Computed values

Ca6N3Se (space group P2_1/m, no. 11) / hybrid DFT (HSE06) / theoretical VBM–CBM gap 1.2 eV
Al4AuPd3Y2 (space group P-4m2, no. 115) / DFT (r2SCAN) / gold electric field gradient (V_zz) -2.16 ×10²¹ V/m² / Au quadrupolar asymmetry parameter η_Q 0.00 / magnitude of C_Q(Au) 28.5 MHz / highest-frequency Au NQR line 14.3 MHz
zinc-blende GeSi (space group F-43m), Mg on Si's site / DD-RSH-CAM (remark: further charges may be stable) / transition level ε(-/2-) measured from the VBM 0.72 eV / transition level ε(-/2-) measured down from the CBM 0.28 eV
Au6CuCr (space group P4/mmm, no. 123) / r2SCAN+SOC / local orbital moment on Cr for spin quantisation along the c axis -0.030 μ_B / μ_orb of Cr (spins ∥ a) -0.028 μ_B
Sc0.25Cr0.75N (space group Fm-3m, no. 225), randomly mixed alloy / DFT (r2SCAN) / mean absolute spin magnetic moment within Cr atomic spheres 2.33 μ_B
Sr2YTaO6 (space group P21/c), Ta vacancy / r2SCAN with HSE06 band edges / number of singly occupied orbitals in the +1 charge state 2
monoclinic hafnium oxide (space group P2_1/c, no. 14), Ti in an interstitial position / r2SCAN with HSE06 band edges / transition level ε(2+/+) measured from the VBM 4.01 eV / transition level ε(2+/+) measured down from the CBM 1.68 eV
La4Sb3O4 (space group Amm2, no. 38) / DFT (r2SCAN) / T_lum (film thickness 10 nm) 61 %
Sr4FeRh2O9 (space group P321) / r2SCAN+U shifted to the HSE06 gap / direct contribution to the absorption coefficient at 589 nm 19 per μm
I-42d ZnSnP2(100) on I-42d MgSiAs2(001), fit 3 / r2SCAN+rVV10 with dielectric-dependent hybrid r2SCAN band edges (remark: not checked against measurements) / valence band lineup (ZnSnP2 measured from MgSiAs2) 0.20 eV
orthorhombic barium titanate (100)/PZT 50/50 (110) [perovskite (100)] heterointerface / r2SCAN+rVV10 with HSE06 band edges (remark: this method missed its lab check) / conduction band lineup (BaTiO3 measured from Pb2ZrTiO6) -0.30 eV
Cs2NaC2O6 (space group R-3m, no. 166) / DFT (r2SCAN) / Curie temperature 20 K / mean-field ordering temperature 137 K / θ_CW 137 K / bandwidth of spin-wave excitations 627 meV / spin-wave stiffness 80 meV Å² / exchange stiffness constant 0.18 pJ/m